[PBEsol] single Cu adatom on Al(111) with W in a quarter of its top layer (remark: not checked against measurements; may be too low, as the atom has already sunk at this saddle; the adatom is metastable, as it's lower once it enters or rearranges the surface; the added element's arrangement is assumed): barrier for exchange with a surface atom = 0.065 eV